First-principles data

FePt2Ga (I4/mmm) by DFT (PBEsol) -> frequency of the lowest Γ-point optical mode (negative values denote imaginary frequencies) 87.44 cm-1
Sc3Ga2N5 (I-4m2), (001) biaxial strain, ε = -1.2% by r2SCAN meta-GGA -> conduction-band effective mass 0.88 m0
RuCo (Pmma) by DFT (PBEsol) -> formation energy 0.08 eV atom⁻¹
CaSeF (C2/m) by DFT (PBEsol) -> conduction-band effective mass 0.69 m0
Ba2Cu2Cd2S5 (C2/m) by HSE06 hybrid DFT -> θD from elastic constants 243.1 K
stannite-type Cu2HgSiTe4, under 2 GPa pressure by HSE06 hybrid DFT -> volume change -3.493 %
TaAg5Zn4 (P4/mmm) by DFT (PBEsol) -> elastic tensor component C33 140.5 GPa, elastic tensor component C44 71.78 GPa, Poisson's ratio νH in the Hill approximation 0.353, longitudinal sound speed in the polycrystalline material 4.143 km/s, S-wave velocity of the polycrystalline material 1.974 km/s, θD from elastic constants 265.1 K
TaNi2B4 (Immm) by r2SCAN meta-GGA -> B0 284 GPa
Ba7GaBi2O2 (I4/mmm) by r2SCAN meta-GGA -> V/N 35.2 Å^3/atom
Y3NiZn2Al3 (P-62m), +1% [0001] uniaxial strain by HSE06 hybrid DFT -> density of states N(E) averaged over approximately EF ± 0.2 eV 0.399 states/eV per atom
Sr2SnS3 (C2/c) by HSE06 hybrid DFT -> formation energy -1.67 eV atom⁻¹
AgHg2GaS4 (I-42m) by PET-MAD-S 1.6 (machine-learned potential) -> elastic tensor component C44 22.96 GPa, Poisson's ratio νH in the Hill approximation 0.370, longitudinal sound speed in the polycrystalline material 3.604 km/s, S-wave velocity of the polycrystalline material 1.635 km/s, θD from elastic constants 190.9 K
Sc2Au2Cd3 (R-3m), -2.4% biaxial strain in the (0001) plane by PET-MAD-S 1.6 (machine-learned potential) -> V/N 20.0 Å^3/atom
In2B4PSb5 (Cm) by PET-OMat-S (machine-learned potential) -> frequency of the lowest Γ-point optical mode (negative values denote imaginary frequencies) 23.52 cm-1
RuFe3Ga4 (P4/mmm) by DFT-LDA (remark: doubtful: it includes the strain energy of another functional's geometry) -> formation energy -0.23 eV atom⁻¹
cubic TiC by r2SCAN meta-GGA (remark: without LO-TO splitting) -> ω_max(Γ) 509 cm-1
AlNbF8 (Amm2) by HSE06+D3 -> theoretical VBM–CBM gap 6.46 eV
Fe2I5Br (Cm), on the lattice of Ir2I5Br by r2SCAN+rVV10 -> magnetic moment 1.25 μB/atom
SrSi4O9 (P-6c2) by DFT (PBEsol) -> conduction-band effective mass 0.49 m0
BeHg4S5 (P3m1) by DFT (PBEsol) -> formation energy -0.27 eV atom⁻¹
Hf2Mn3Ir (R-3m), ↑↑ spin arrangement by AM05 -> magnetic moment 0.30 μB/atom
TlIBr6 (P-1) by DFT (PBEsol) -> mh* (harmonic average over directions) 1.108 m0
Na2AgAsSeS3 (Cm) by DFT (PBEsol) (remark: doubtful) -> conduction-band effective mass 0.50 m0
BaMgNi5P2 (P4/mmm), -0.5% uniaxial strain along [110] by r2SCAN meta-GGA -> theoretical VBM–CBM gap 0.00 eV